a-InGaZnO4 model prepared by cooling at 270 K/ps, O atom (bonded to 3 In and 1 Zn; to 2 In and 2 Zn without the defect; 3.78 Å from the defect) at an O vacancy (charge +2; the missing O was bonded to 1 In, 1 Ga and 2 Zn; nearest metals Zn at 1.6 Å, In at 2.3 Å, Zn at 2.3 Å, Ga at 2.7 Å and In at 3.4 Å)
functional: LAK on r2SCAN geometries
remark: such values missed their lab check; a learned potential made the glass
oxygen-17 quadrupolar coupling C_Q: 3.01 MHz